First-principles data

crystal, space group, system, theory, result
PtTe₂ (platinum ditelluride), -, "Ti at the Pt position in a sheet, 1 in 12", hybrid DFT (HSE06), calculated largest E_g near the Fermi energy 0.879 eV; calculated E_LUMO − E_HOMO 0.879 eV
YPdAl, Pnma, "(001) surface, 11.5 Å film", DFT (r2SCAN), E_vac − E_F 3.24 eV